K₂PdP₂ (Cmcm, #63)
functional: r²SCAN+rVV10
formation energy: -0.6 eV atom⁻¹